Computed values

Compound; Space group; Functional; Remark; ω_max(Γ) [cm^-1]
Co3Pd2Ni3; P3m1; EAM (force field); without LO-TO splitting; 298